Computed values

Formula; Case; Method; Remark; Result
α-cristobalite SiO2(101) with 4.9 single silanols per nm²; "C atom (in C10H25HfN2O; bonded to 3 H and N; C-N 1.45 Å) of the adsorbed product of the step O-Hf(NEtMe)3* + tBuOH → O-Hf(NEtMe)2(OtBu)* + HNEtMe (earlier: Hf(NEtMe)4 binds at O-H and loses NEtMe as HNEtMe), coverage 0.61 per nm²"; HSE06 ΔSCF on r2SCAN+rVV10 geometries; "not checked against measurements; the product may have lower forms"; core-level C 1s binding-energy shift (relative to C bonded to 3 H and N in gaseous Hf(NEtMe)4) 0.19 eV
clean Ru(0001); "C atom (in C12H13Ru; bonded to 2 H and 2 C; one of 2 alike) of reacted (benzene)(1,3-cyclohexadiene)ruthenium (split into C12H13Ru (on Ru) and H (on Ru)), coverage 0.99 per nm²"; RPBE ΔSCF on r2SCAN+rVV10 geometries; "not checked against measurements; other products may be lower; the hole is probably overscreened in this small cell; a charge-transfer final state, so the main line may lie higher"; core-level C 1s binding-energy shift (relative to C bonded to 2 H and 2 C in gaseous Ru(C6H6)(chd), after adding the adsorbate-free surface's work function) 0.19 eV
hydroxyl-terminated α-Al₂O₃(0001) at a bridging OH coverage of 15.3 nm⁻²; C atom (bonded to 2 O and C) of intact adsorbed CF3COOH, coverage 0.73 per nm²; PBEsol ΔSCF on r2SCAN+rVV10 geometries; "not checked against measurements; partly dissociated, with a bond stretched by over 18%; less sure, as electrons probably drifted into a level that the hole pulls down"; core-level C 1s binding-energy shift (relative to C bonded to 2 O and C in gaseous CF3COOH) -2.84 eV